Simulation summary

With PBEsol, we obtain for rutile TiO2 ((100) film at -0.5% biaxial strain, space group Pnnm, the ideal rutile cell's axes) (remark: the same calculation in PBEsol on the r2SCAN+rVV10 structure missed its lab check; its symmetry isn't settled) an electronic dielectric constant along a of 7.35, a clamped-ion permittivity along the b axis of 7.28 and a clamped-ion dielectric constant in the c direction of 8.83.